Simulation summary

Mn-doped Σ9 (221)[1-10] symmetric tilt grain boundary of fcc Ir, solute on the Ir site 1.7 Å away from the interface plane, boundary area of 0.89 nm² per solute atom by r2SCAN (remark: this method missed its lab check) → segregation energy from a substitutional site in bulk Ir (negative if bound) 0.04 eV